Calculated properties

With PET-OMAD-S (machine-learned potential), we obtain for Al$_2$Ga$_2$In$_3$As$_7$ [I-4m2, tetragonal] a bulk modulus of 59 GPa.
With AM05, we obtain for CaH$_4$S$_2$Br$_2$ [C2/m, monoclinic] a formation energy of -0.7 eV per atom.
With LDA, we obtain for Al$_3$PtMoTi [Amm2, orthorhombic] a density of states within about 0.2 eV of the Fermi level of 0.318 states/eV per atom.
With r2SCAN, we obtain for Al$_2$ScYN$_4$ [P2/m, monoclinic] (+1.2% biaxial strain in the (001) plane) a lattice constant a of 5.416 Å, a lattice constant b of 3.161 Å, a lattice constant c of 5.392 Å, a density of 4.664 g/cm³, a mean distance to the nearest neighbour of 2.160 Å and a shortest distance from N to its first shell of neighbours of 2.098 Å.
With r2SCAN+rVV10, we obtain for SnGe$_3$Se$_3$Te [Pm, monoclinic] (-2.4% biaxial strain in the (001) plane) a calculated band gap of 0.2 eV.
Calculations on InAgMg$_2$Se$_4$ [I-42m, tetragonal] (at 3 GPa) with PBEsol (remark: doubtful) yield a mean electronic relative permittivity of 6.655 and a long-wavelength refractive index (mean over directions) of 2.580.
Calculations on AgCuV2O4 [P-6m2] with HSE06 (remark: doubtful: it relaxed to a cell whose proportions differ from the given one's by over 8%) yield a volume of 12 Å³ per atom.
Calculations on InK$_2$CsCl$_4$ [P2/m, monoclinic] with r2SCAN (remark: doubtful) yield a hole mass (harmonic mean over directions) of 2.803 m_e.
With HSE06+BSE, we obtain for B-type scandium oxide [C2/m, monoclinic] (+1.5% uniaxial strain along [001]) a binding energy of the lowest direct exciton of 0.658 eV, an energy of the lowest bright exciton of 5.001 eV and a refractive index at 589 nm with excitons of 2.197. Measurements on unstrained Sc2O3 (Ia-3) find a refractive index of 1.91.
Calculations on Ga$_2$STe$_2$ [Imm2, orthorhombic] with SCAN yield a formation energy of -0.5 eV per atom.
Calculations on Pt$_5$Rh [Cmmm, orthorhombic] (+3% biaxial strain in the (010) plane, other dimensions held) with HSE06 yield a density of states within about 0.2 eV of the Fermi level of 1.415 states/eV per atom, an energy relative to the unstrained cell of 45.07 meV/atom and a mean in-plane stress, positive in tension of 14.70 GPa.
Calculations on Zn$_2$Fe$_2$La$_4$BC [I4/mmm, tetragonal] with PBEsol+SOC yield a magnetic moment of 0.1 μB per atom.
Calculations on Au$_2$SiS$_3$ [Cc, monoclinic] with HSEsol+SOC yield a volume of 21 Å³ per atom.
With r2SCAN, we obtain for Ti$_6$C$_3$N$_2$ [C2/m, monoclinic] a formation energy of -1.4 eV per atom.
With LDA, we obtain for Mo$_2$HfTi$_2$ [R-3m, rhombohedral] (remark: doubtful: it includes the strain energy of another functional's geometry) a formation energy of -0.1 eV per atom.
Calculations on CuInGeS4 [I-4] (+3% biaxial strain in the (100) plane) with TASK yield a calculated band gap of 1.9 eV.